At the MACE-MPA-0 (machine-learned potential) level, In$_{6}$Ga$_{2}$Mn [P$\bar{6}$2m, No. 189] (remark: doubtful: it relaxed to a cell whose proportions differ from the given one's by over 8%) shows a bulk elastic modulus of 37 GPa.
According to vdW-DF-cx, GaZn$_{2}$NO$_{2}$ [Cmc2$_{1}$, No. 36] has an E$_{f}$ of -1.40 eV per atom.
According to HSE06, ordered Cd$_{2}$Se$_{0.5}$S$_{0.5}$Po [I$\bar{4}$, No. 82] has an atomic volume of 32.3 Å³/atom.
According to MACE-MPA-0 (machine-learned potential), AlCo$_{2}$Si [Fm$\bar{3}$m, No. 225] (-0.8% (110) biaxial strain) has an atomic volume of 10.7 Å³/atom.
According to PBEsol, InZn$_{2}$Mg$_{3}$ [P4/mmm, No. 123] has a N(E) within ~0.2 eV of E$_{F}$ of 0.351 states/eV per atom, a directionally averaged bare plasma frequency of 9.178 eV, an in-plane Drude plasma frequency of 9.052 eV, a c-axis Drude plasma frequency of 9.425 eV, an orientation-averaged ρλ product of 7.874 10⁻¹⁶ Ω m² and an in-plane ρ$_{0}$ × λ (⊥ c) of 8.101 10⁻¹⁶ Ω m².
According to PBEsol, KBiTi2O6 [P4mm] has an E$_{f}$ of -2.51 eV per atom.
At the rVV10 level, ordered PtS$_{0.75}$Se$_{0.5}$Te$_{0.75}$ [P3m1, No. 156] shows a theoretical band gap of 0.00 eV.
According to PET-OMat-S (machine-learned potential), Hf2VAu [P4/mmm] has an E$_{f}$ of -0.24 eV per atom.